SrCaHf2O4F4 (Pm); DFT (PBE); average distance d_avg from Ca to the 8 nearest atoms: 2.461 Å; average distance d_avg from Sr to the 8 nearest atoms: 2.515 Å